Calculated properties

Formula	Method	Shortest Au–Au interatomic distance [angstrom]
the Σ3 (112)[1-10] symmetric tilt grain boundary in fcc Au	r2SCAN	2.81